DFT (r2SCAN) gives orthorhombic Au₄Ag₃La₂ (Fmmm) an interband ε2 (3 eV) of 8.4 and an interband ε2 (5 eV) of 6.7.

DFT (r2SCAN) predicts that Ca2GaAl (Cmcm) has an elastic constant (C11) of 102 GPa, an elastic constant (C12) of 17.7 GPa, an elastic constant (C13) of 10.3 GPa, an elastic constant (C22) of 94.9 GPa, an elastic constant (C23) of 35.1 GPa and an elastic constant (C33) of 82.3 GPa.

DFT (r2SCAN) gives rhombohedral AmFr₂Te₃O₁₂ (R3̄m) an electron mass (in the ab plane) of 6.7 m_e and an electron mass (along c) of 4.1 m_e.

DFT (r2SCAN) predicts that tetragonal PtPd₄MnP (P4/mmm) has a magnetisation of 0.51 T and a spin polarisation at Fermi level of 40 %.

hybrid DFT (HSE06) gives cubic NiAsP (P2₁3) a theoretical band gap of 0.00 eV.

r²SCAN+rVV10 gives triclinic AgBr₂Cl₅ (P1) a hole density of states mass of 3.5 m_e, an effective density of valence states at 300 K of 1.7e+20 per cm³ and a distance to the next valence band of 0.46 eV.

DFT (r2SCAN) gives Bi2Ti2O7 (Fd-3m) a theoretical least direct gap slope with log volume of 0.61 eV and a hydrostatic bulk modulus of 190 GPa.

r²SCAN+rVV10 predicts that monoclinic Bi₃La₄N₂ (C2/m) has a nearest neighbours (La–N) of 2.14 Å, a nearest neighbours (Bi–Bi) of 3.00 Å and a nearest neighbours (La–Bi) of 3.23 Å.

hybrid DFT (HSE06) gives fenaksite (FeNaKSi₄O₁₀) a theoretical least direct gap of 3.19 eV.

r²SCAN+U shifted to the HSE06 gap gives Ca3Mg2V3O12 (I41/acd) a refractive index at long wavelengths of 1.95, an electronic permittivity of 3.81, a refractive index at 589 nm of 2.07, a birefringence at long wavelengths of 0.011, a birefringence at 589 nm of 0.070 and an onset of direct absorption at 1 per μm of 2.15 eV.

DFT (r2SCAN) gives orthorhombic Ti₅B₆ (Cmmm) a states at the Fermi level per eV per atom of its element (Ti 3d) of 0.68 and a states at the Fermi level per eV per atom of its element (B 2p) of 0.062.

DFT (r2SCAN) predicts that orthorhombic ZnCuLa (Pnma) has a plasma frequency of 2.85 eV, a rms Fermi velocity of 3.42 ×10⁵ m/s, a resistivity times mean free path of 23.2 ×10⁻¹⁶ Ω m², a lowest plasma frequency of 2.48 eV, a highest plasma frequency of 3.04 eV and a resistivity times mean free path along best axis of 21.0 ×10⁻¹⁶ Ω m².